Calculated properties

crystal; case; functional; remark; lower bound on log10(r_uptake on Ru(0001) / r_uptake on SiOCH) at 150 °C; lower bound on log10(r_uptake on Ru(0001) / r_uptake on SiOCH) at 250 °C; lower bound on log10(r_uptake on Ru(0001) / r_uptake on SiOCH) at 350 °C; upper limit of the log10 uptake-rate ratio Ru(0001)/SiOCH at 150 °C; upper limit of the log10 uptake-rate ratio Ru(0001)/SiOCH at 250 °C; upper limit of the log10 uptake-rate ratio Ru(0001)/SiOCH at 350 °C
bare Ru(0001) versus methylated amorphous SiO2 (a model of SiOCH), with 2.8 Si-CH3 and 1.4 OH per nm²; "initial uptake of tricarbonyl(1,3-cyclohexadiene)ruthenium after the inhibitor acetylacetone (enol) (100 Pa; a layer with a one-molecule gap in each cell wherever it stays), precursor at 10 Pa"; transition-state theory on r2SCAN+rVV10 (no better than guessing on published processes); "this method missed its lab check on sticking probabilities; first steps on ideal surfaces, not a film's selectivity; one patch of a glass that a learned potential made; the limits are for a further step that takes 1 s or no time; the slab may have a lower form; this approach missed its lab check on selectivity; uptake on Ru(0001) may be too high"; 14.6; 13.1; 12.0; 15.6; 15.1; 13.5